Computed values

Formula, Symmetry, Case, Method, Result
Cd4 S2 Se1 Te1, "P3m1, trigonal", "ε_[0001] = -1%, uniaxial", r2SCAN, strain energy 0.606 meV per atom; uniaxial stress σ (positive in tension) -0.575 GPa
Cl5 S1 Tl2 V1, "I4mm, tetragonal", +3% biaxial strain parallel to (001), PET-OMat-S (machine-learned potential), strain energy 2.334 meV per atom; mean in-plane stress σ∥ (positive = tensile) 0.434 GPa